Calculated properties

Formula; Symmetry; Theory; Result
LiGdPt4; F-43m; r²SCAN; "Drude plasma energy ħΩ_p 4.86 eV; Fermi velocity v_F (rms) 4.60 ×10⁵ m/s; electrical resistivity times electron MFP 11.0 ×10⁻¹⁶ Ω m²; transport spin polarization P_t 14 %"
La5Ga2Si; I4/mcm; r²SCAN; "Drude plasma energy ħΩ_p 1.83 eV; Fermi velocity v_F (rms) 2.16 ×10⁵ m/s; electrical resistivity times electron MFP 34.5 ×10⁻¹⁶ Ω m²; lowest plasma frequency ω_p 1.78 eV; maximum plasma frequency 1.94 eV; ρ × λ (best axis) 31.8 ×10⁻¹⁶ Ω m²"
ZrCoCu; Cmcm; r²SCAN; "Drude plasma energy ħΩ_p 4.00 eV; Fermi velocity v_F (rms) 3.42 ×10⁵ m/s; electrical resistivity times electron MFP 11.7 ×10⁻¹⁶ Ω m²; lowest plasma frequency ω_p 3.59 eV; maximum plasma frequency 4.27 eV; ρ × λ (best axis) 9.56 ×10⁻¹⁶ Ω m²"
ordered CaGa0.5Al0.5; P4/mmm; r²SCAN; "Drude plasma energy ħΩ_p 6.04 eV; Fermi velocity v_F (rms) 8.86 ×10⁵ m/s; electrical resistivity times electron MFP 12.4 ×10⁻¹⁶ Ω m²; lowest plasma frequency ω_p 5.96 eV; maximum plasma frequency 6.09 eV; ρ × λ (best axis) 12.1 ×10⁻¹⁶ Ω m²"
Pd6B; Fddd; r²SCAN; "Drude plasma energy ħΩ_p 5.13 eV; Fermi velocity v_F (rms) 5.12 ×10⁵ m/s; electrical resistivity times electron MFP 11.9 ×10⁻¹⁶ Ω m²; lowest plasma frequency ω_p 5.04 eV; maximum plasma frequency 5.26 eV; ρ × λ (best axis) 11.9 ×10⁻¹⁶ Ω m²"
Ca3ZrNb2N6; C2/m; r²SCAN; "Drude plasma energy ħΩ_p 4.03 eV; Fermi velocity v_F (rms) 5.06 ×10⁵ m/s; electrical resistivity times electron MFP 15.9 ×10⁻¹⁶ Ω m²; lowest plasma frequency ω_p 3.37 eV; maximum plasma frequency 4.40 eV; ρ × λ (best axis) 13.5 ×10⁻¹⁶ Ω m²"
BaPdAgGe2; I-4m2; r²SCAN; "Drude plasma energy ħΩ_p 4.85 eV; Fermi velocity v_F (rms) 6.51 ×10⁵ m/s; electrical resistivity times electron MFP 14.6 ×10⁻¹⁶ Ω m²; lowest plasma frequency ω_p 4.38 eV; maximum plasma frequency 5.67 eV; ρ × λ (best axis) 11.9 ×10⁻¹⁶ Ω m²"
Ba2GaAl2; C2/m; r²SCAN; "Drude plasma energy ħΩ_p 2.03 eV; Fermi velocity v_F (rms) 2.94 ×10⁵ m/s; electrical resistivity times electron MFP 37.2 ×10⁻¹⁶ Ω m²; lowest plasma frequency ω_p 1.13 eV; maximum plasma frequency 2.74 eV; ρ × λ (best axis) 21.8 ×10⁻¹⁶ Ω m²"
VNiPt6; P4/mmm; r²SCAN; "Drude plasma energy ħΩ_p 4.04 eV; Fermi velocity v_F (rms) 3.01 ×10⁵ m/s; electrical resistivity times electron MFP 9.95 ×10⁻¹⁶ Ω m²; lowest plasma frequency ω_p 3.36 eV; maximum plasma frequency 4.35 eV; ρ × λ (best axis) 8.58 ×10⁻¹⁶ Ω m²"
Ba3Ni4Ga2; C2/m; r²SCAN; "Drude plasma energy ħΩ_p 2.80 eV; Fermi velocity v_F (rms) 3.30 ×10⁵ m/s; electrical resistivity times electron MFP 22.4 ×10⁻¹⁶ Ω m²; lowest plasma frequency ω_p 1.52 eV; maximum plasma frequency 3.68 eV; ρ × λ (best axis) 14.3 ×10⁻¹⁶ Ω m²"
WFe5Ir6; Immm; r²SCAN; "Drude plasma energy ħΩ_p 2.63 eV; Fermi velocity v_F (rms) 2.43 ×10⁵ m/s; electrical resistivity times electron MFP 19.0 ×10⁻¹⁶ Ω m²; lowest plasma frequency ω_p 2.18 eV; maximum plasma frequency 2.90 eV; ρ × λ (best axis) 15.8 ×10⁻¹⁶ Ω m²"
Sc3PtSi3; Pnma; r²SCAN; "Drude plasma energy ħΩ_p 2.06 eV; Fermi velocity v_F (rms) 2.25 ×10⁵ m/s; electrical resistivity times electron MFP 27.8 ×10⁻¹⁶ Ω m²; lowest plasma frequency ω_p 1.78 eV; maximum plasma frequency 2.34 eV; ρ × λ (best axis) 21.3 ×10⁻¹⁶ Ω m²"